First-principles data

1. Ba2AlF7 (P42/m): r2SCAN (remark: without LO-TO splitting) top zone-centre optical mode 649 1/cm